3R-MoS2, erbium dopant on a molybdenum site (Er_Mo)
functional: r²SCAN+rVV10
Bader charge of the Er atom in charge state -1: 1.67 e
Bader charge of the Er atom in charge state -2: 1.65 e
Bader charge of the Er atom in charge state -3: 1.62 e